Calculated properties

1. amorphous SiO2 surface bearing 4.1 OH groups per nm², reaction O-H* + HfCl4 → O-HfCl3* + HCl at a full inhibitor layer of acetic acid (bound by AcOH + OH* → C2H3O2* + H2O; 3.4 per nm²), less one molecule per cell,, 1.45 nm² supercell, gas pressure 10 Pa: transition-state theory on rev-vdW-DF2//r2SCAN+rVV10 (remark: not checked against measurements; one patch of a glass that a learned potential made; the slab has a lower form; with estimated vibrations) Arrhenius activation energy for reaction from the adsorbed state (250 °C) 0.73 eV, log10 of the rate constant from the adsorbed state in s⁻¹ at 250 °C 6.1, log10 of the reverse rate constant in s⁻¹ at 250 °C 10.5, decadic logarithm of the reaction probability per incident molecule at 250 °C -2.0